First-principles data

Q: What does HSE06 give for Zn on B's site in cubic BN (charge 0, spin 1/2, about C3v symmetry, nucleus: B with 4 N at 1.50 to 1.58 Å, 3.19 Å from the atom with the most spin, mean of 6 alike) (remark: in a test radical the isotropic part was over 25% off the all-electron value)?
A: The isotropic ¹¹B hyperfine coupling a is -2.18 MHz and the axial ¹¹B hyperfine coupling b (A∥ = a + 2b) is 0.41 MHz.